Simulation summary

Within r2SCAN, an In atom (neighbours O at 2.03, 2.07, 2.09, 2.25 and 2.34 Å; nearest metal Ga at 3.22 Å; 5.47 Å from the defect) at an O vacancy holding one H (charge 0; as H on metal; the missing O was bonded to 1 Ga and 2 Zn; nearest metals Ga at 1.7 Å, Zn at 2.1 Å, In at 2.6 Å, Zn at 3.0 Å and Zn at 3.4 Å) in amorphous-phase InGaZnO4 (remark: a learned potential made the glass; this form is never the stable one in HSE06) is found to have a s-channel spin population in the atom's projector augmented-wave sphere of 0.005 electrons, a p-projected spin density integrated over the atomic PAW sphere of 0.002 electrons and a nd↑ − nd↓ in the atom's PAW sphere of 0.000 electrons.